Calculated properties

crystal	symmetry	system	functional	remark	result
4H-SiC	-	vanadium-on-Si substitution next to a P-on-Si substitution, 4H polytype, charge +1, spin 1/2, on the quasi-cubic site of Si and the quasi-cubic site of Si, about C1 symmetry, nucleus: P with 4 C at 1.78 to 1.82 Å, part of the defect, 3.12 Å from the atom with the most spin	r²SCAN on HSE06 geometries	the isotropic part lacks core polarization	isotropic ³¹P hyperfine coupling constant 106 MHz; b(³¹P) (A∥ = a + 2b) 5.85 MHz
(-111)-oriented monoclinic HfO2 after surface hydroxylation (2.3 × 10¹⁴ terminal and 2.3 × 10¹⁴ bridging OH groups/cm²)	-	N atom (in C4H12N2Zr; bonded to 2 C and Zr, and to Hf of the surface) of the adsorbed product of the step O-H* + O-Zr(NMe2)3* → (O)2Zr(NMe2)2* + HNMe2 (earlier: Zr(NMe2)4 binds at O-H and loses NMe2 as HNMe2), coverage 0.76 per nm²	PBEsol ΔSCF on r²SCAN+rVV10 geometries	not checked against measurements; the product may have lower forms	N 1s binding energy shift with respect to N bound to 2 C and one Zr in gas-phase TDMAZr 0.13 eV
elementary step Co(CH2CHCH2)(CO)3* → Co(CO)3* + CH2CHCH2* on CoSi(100) (Co/Si termination) precovered with 15.4 H per nm²	-	1.56 nm² cell	r²SCAN+rVV10//rev-vdW-DF2	the same calculation in rev-vdW-DF2 missed its lab check on clean surfaces' barriers; DFT didn't follow the whole path; the slab's lower magnetic state isn't used	transition-state energy relative to the gas-phase reactant -0.25 eV; ΔE_TS relative to the clean surface (gas-phase reference for both) 0.75 eV
V2AlC	P63/mmc	K migration by the vacancy mechanism, on Al's site, paired with a vacancy of Al	PBEsol on r²SCAN geometries	not checked against measurements	solute–vacancy binding energy (positive = attractive) 0.93 eV
single Bi adatom on the Ag(100) surface	-	-	GGA-PBEsol	the same calculation in r2SCAN+rVV10 missed its lab check on metal adatoms	adsorption energy relative to the free atom (negative = bound) -3.210 eV
RuO4 adsorbed on fluorinated rutile TiO2(110), with 5.2 terminal F and 5.2 bridging F per nm²	-	coverage 0.87 per nm², intact	r²SCAN+rVV10	not checked against measurements; depends on the slab's thickness; the surface is metastable, as it has a lower form	binding energy to the surface (negative if bound) -0.38 eV
SiH2I2 on Si-terminated C54 TiSi2(111) with a preadsorbed chlorine density of 10.3 × 10¹⁴ atoms/cm²	-	1.36 nm² cell	rev-vdW-DF2	this method missed its lab check on clean surfaces; the surface itself rearranges; the layer rearranges into a lower form than its reference; the layer has a lower arrangement that the search missed; may include a further rebuilding of the surface	ΔE_ads (negative for stable adsorption) -0.52 eV
H-covered Si(111)	-	reaction SnCl2(g) + H* → SnHCl2* (insertion in a surface bond) at a surface Si atom, 1.15 nm² cell	HSE06-D3(BJ)//r²SCAN+rVV10 with a ωB97M-V cluster correction	not checked against measurements	E_act (adsorbed reactants → TS) 1.57 eV; energy of the activated complex with the isolated reactants taken as zero 1.03 eV; reverse activation energy 1.57 eV; overall energy barrier (largest rise from any state to a subsequent one) 1.57 eV